We ran PBEsol on HfZr₂GeSi₂N₈ [Cm] and found that its ⟨dNN⟩ (Zr site, 6-fold coordination) is 2.195 Å.

We ran r²SCAN on Ba₂ZrMoO₆ (barium zirconium molybdenum oxide) [Fm3̄m] (remark: doubtful) and found that its largest single-site spin moment (m_max) is 1.003 μ_B.

When ZrPb₂GeN₄ [Cm] (ε_biax = -3% in the (100) plane) is calculated with GLLB-SC, the theoretical smallest direct gap is 3.343 eV.

We ran r2SCAN+D3(BJ)-ATM on Ga₃InSb₃As [Amm2] and found that its volume per atom is 28.6 Å³/atom.

When CuCo2AlO4 [C2/m] (+1.5% biaxial strain in the (001) plane) is calculated with TPSS, the D(E) averaged from about 0.2 eV below to about 0.2 eV above EF is 0.315 states/eV per atom, the total energy per atom referenced to zero strain is 4.574 meV atom⁻¹ and the average in-plane stress (tensile positive) is 5.178 GPa.

We ran PBEsol on NaBiO₂ (sodium bismuth oxide) [P2₁/m] and found that its hole conductivity effective mass (directional harmonic mean) is 2.498 m_e.

When Ag₂GaFeTe₄ (silver gallium iron telluride) [I4̄] is calculated with PBEsol, the total magnetic moment per atom is 0.43 Bohr magnetons per atom.

When InGaSb₂ (indium gallium antimonide) [P3m1] is calculated with PET-MAD-S 1.6 (machine-learned potential) (remark: without LO-TO splitting), the highest optical phonon frequency at Γ is 204 cm-1.